Computed values

At the HSE06-D3(BJ)//r2SCAN+rVV10 level, the etch step *AsH + HCl(g) → Cl (on 1 In) + *AsH-H (HCl splitting its H-Cl bond; once the site has reacted with 1 HCl) on unpassivated In0.5Ga0.5As(110) surface (supercell cross-section 1.46 nm²) (remark: not checked against measurements; a barrierless path may exist; the alloy is an ordered stand-in) shows an activation barrier (from the adsorbed state) of 0.95 eV, a transition-state energy (relative to the separated reactants) of 0.16 eV and a reverse barrier of 0.60 eV. At the r2SCAN+rVV10 level, the band of the torsion of OH bonded to Hf (the higher in wavenumber of 2 such; one mode per cell) at the reacting site after the step O-Hf(C5H5)(NMe2)(OH)* + H2O → O-Hf(C5H5)(OH)2* + HNMe2 (earlier: HfCp(NMe2)3 binds at O-H and loses NMe2 as HNMe2, then H2O replaces the grafted group's NMe2 with OH, releasing HNMe2) on α-cristobalite SiO2(101) with a single-silanol density of 4.9 nm⁻² (supercell cross-section 1.6 nm²) (remark: not checked against measurements; the product may have lower forms; less sure, as it couples to atoms that were held) shows an infrared intensity (per cell, field normal to the surface) of 62 km/mol. According to hybrid DFT (HSE06), P on Al's site in MgAl2O4 spinel (Fd-3m) (with the pure elements as reservoirs) (remark: not checked against measurements) has a formation energy with Fermi level in mid gap of 4.87 eV, a most stable charge with Fermi level in mid gap of 2 e, a formation energy with Fermi level at valence band top (charge +2) of -2.31 eV and a formation energy with Fermi level at valence band top (charge 0) of 7.04 eV. At the HSE06 on r2SCAN geometries level, a Ga atom (bonded to 5 O; 3.70 Å from the defect) at an O vacancy with one H 3.2 Å away (charge -1; as H on metal; the missing O was bonded to 2 In, 1 Ga and 1 Zn; the metals nearest to the vacant site are Ga at 1.5 Å, In at 1.9 Å, In at 2.1 Å, Ga at 3.7 Å and In at 3.8 Å) in amorphous In-Ga-Zn oxide (In:Ga:Zn = 4:1:1) (remark: such values missed their lab check; a learned potential made the glass; it may ionize in a larger cell; metals trap two of the electrons, and in HSE06 such forms are almost never as stable as charge +1; includes a lasting rearrangement of the glass) shows a quadrupole coupling C_Q of ⁷¹Ga of -19.7 MHz. According to hybrid DFT (HSE06), an O interstitial near where Al2O3 meets the (0001) face of Al0.25Ga0.75N (3.8 Å into the amorphous Al2O3 from interface 1, the Ga face, (0001), of Al0.25Ga0.75N against Al2O3, bonded to 2 Al + 1 O at charge 0, bonded to 3 Al at charge -2, Fermi level at the VBM of Al0.25Ga0.75N, against O2 molecules) (remark: one site in one model; not checked against measurements) has a formation energy (charge 0) of 0.51 eV, a formation energy (charge -1) of 2.24 eV and a formation energy (charge -2) of 3.64 eV. At the r2SCAN with half a core hole level, an O atom (neighbours Ga at 1.77 Å (which has 4 O), Ga at 1.79 Å (4 O); 2.09 Å from the defect) at an O vacancy (charge +2; the missing O was bonded to 3 Ga; nearest metals Ga at 1.6 Å, Ga at 2.2 Å, Ga at 2.6 Å, Ga at 3.3 Å and Ga at 3.4 Å) in amorphous gallium-zinc oxide (5:1 Ga:Zn) (1 eV line broadening, absolute energy scale set by the measured peak of ZnO) (remark: such values missed their lab check; a learned potential made the glass; includes a lasting rearrangement of the glass) shows an onset of the O K-edge absorption (where the cross-section reaches 0.25 Mb) of 531.97 eV, a centroid of the O K-edge absorption (over 528 to 548 eV) of 538.68 eV, a peak energy of the O K-edge absorption (1st of 2 peaks) of 535.6 eV and a peak energy of the O K-edge absorption (2nd of 2 peaks) of 543.5 eV. According to LDA on r2SCAN+rVV10 geometries, a free-standing (01-11) film of 6 cation layers cut from hexagonal (P-3m1) La2O3 (8 H2O adsorbed per side per 55 Å², (2×1) surface unit cell, indices of the 3.9 × 3.9 × 6.1 Å bulk cell) (remark: not checked against measurements) has an energy relative to the bulk hexagonal (P-3m1) phase and free H2O at 0 K of -588.0 meV per cation. According to DD-RSH-CAM, vanadium on the Hf site in t-hafnium oxide (remark: a charge may not be stable; this method missed its lab check on levels) has an emission width at 300 K (electron capture at charge 0) of 0.89 eV. At the HISS level, interstitial H in the near-interface region of the Al2O3/As-terminated GaAs(001) system (7.3 Å into the GaAs from interface 2, the lower As-terminated (001) face of GaAs against Al2O3, bonded to 1 As + 1 Ga at charge +1, bonded to 1 Ga at charge -1) (remark: one site in one model; shallow levels aren't counted; its depth differs with its charge) shows a stable charge with the Fermi level at the VBM of GaAs of 1 e and a stable charge with the Fermi level at the CBM of GaAs of -1 e. At the HISS level, a Ga DB (As_2O back-bonded) near Al2O3/In0.5Ga0.5As(001) with cation termination (0.5 Å into the In0.5Ga0.5As from interface 1, the upper cation-terminated (001) face of In0.5Ga0.5As against Al2O3, total charge 0, reaction: Ga• + HCl → Ga-Cl + H) (remark: one path at one site in one model; not checked against measurements) shows a reaction energy from separated reactants to separated products of 0.50 eV. At the DFT (r2SCAN) level, an O atom (bonded to 2 In and 1 Ga; 3.84 Å from the defect) at an O vacancy (charge 0; the missing O was bonded to 4 In; nearest metals In at 1.8 Å, In at 1.9 Å, In at 2.4 Å, In at 2.5 Å and Ga at 3.5 Å) in amorphous In-Ga oxide (In:Ga = 2:1) (remark: not checked against measurements; a learned potential made the glass; with the core hole its sign may differ) shows an initial-state O 1s binding-energy shift (relative to its element's mean in the defect-free film) of -0.25 eV and an initial-state O 1s binding-energy shift (relative to the same atom without the defect) of 0.04 eV. At the hybrid DFT (HSE06) level, polar orthorhombic (Pca21) Hf0.5Zr0.5O2 with Tm on 12.5% of the cation sites and compensating vacancies on 3.12% of the O sites (stress-free, one quasi-random Hf14Zr14Tm4O62 cell) (remark: not checked against measurements) shows a Hill bulk modulus of 202 GPa and a Hill shear modulus of 91 GPa.